According to rev-vdW-DF2, adsorbed ZnF on Ru(0001) has a net Bader charge on the adsorbate of -0.02 e, a work function change on adsorption (one adsorbate per 1.02 nm²) of 0.98 eV and a highest harmonic wavenumber of the adsorbate of 618 cm-1.
At the r2SCAN+rVV10 level, amorphous Al2O3 with 7.2 F per nm², with adsorbed NH2 (non-dissociative adsorption, θ = 0.90 nm⁻²) (remark: one small patch, and a learned potential made the glass; the surface is metastable, as it has a lower form) shows a net Bader charge on the adsorbate of 0.01 e, a vacuum level shift on adsorption of -0.95 eV and a magnitude of the adsorbate's Hirshfeld spin moment of 0.92 μB.
At the rev-vdW-DF2 level, O adatom on Mo(110) precovered with 3.6 Br atoms per nm² (simulation cell of 1.12 nm² in the surface plane) shows a net Bader charge on the adsorbate of -1.07 e, a work function change on adsorption of 0.07 eV and a highest harmonic wavenumber of the adsorbate of 508 cm-1.
According to rev-vdW-DF2, Ir(C2H4)2(acac) adsorbed on Ir(211) precovered with 4.4 Al per nm² (1.82 nm² cell, acac: acetylacetonate) (remark: an adsorbed state may be short-lived) has a net Bader charge on the adsorbate of -0.92 e, a work function change on adsorption of -0.74 eV and a highest harmonic wavenumber of the adsorbate of 3114 cm-1.